Task: estimate the PBEsol result for ReSeS (P2/m) (remark: doubtful: it includes the strain energy of another functional's geometry).
Answer: enthalpy of formation -0.43 eV/atom

Task: estimate the PET-OMat-S (machine-learned potential) result for SrAgAs (P6̄m2).
Answer: maximum phonon frequency at Γ (simulation cell) 197.8 cm-1